First-principles data

Crystal, Case, Functional, Remark, Segregation energy relative to an interstitial site in bulk NiSi2 (negative = favourable) [eV]
C interstitial at the Σ3(111)[1-10] symmetric tilt boundary in CaF2-type NiSi2, "most stable interstitial site, one solute atom per 0.88 nm²", r²SCAN, not checked against measurements, -1.35